Computed values

CHGNet 0.3.0+D3(BJ) (machine-learned potential) predicts that B3 beryllium telluride has a V/N of 21.7 Å³ per atom.

GGA-PBEsol predicts that La3Ca (Pm-3m, no. 221) has a longitudinal wave speed cL in a polycrystal of 2.936 km/s, a vt (polycrystal) of 1.670 km/s and a ΘD (elastic) of 168.3 K.